rutile VO2 (P42/mnm), at 4.5 GPa by DFT (r2SCAN) => density 4.805 g/cm3, mean nearest-neighbour distance 1.903 Å, average distance from the V site to its 6 nearest neighbors 1.905 Å; vs measured: VO2 (tetragonal, P42/mnm) at ambient pressure: density 4.65 g/cm³ (theoretical density)
Ca6SeS4 (C2/m, No. 12) by SCAN0 => calculated energy gap 1.75 eV
YGa2Si2 (C2/m, No. 12) by DFT (r2SCAN) => atomic volume 18.9 A^3/atom
RbNaLi2Te2 (P4mm) by DFT-PBEsol (remark: doubtful) => hole effective mass (harmonic mean over directions) 0.744 m₀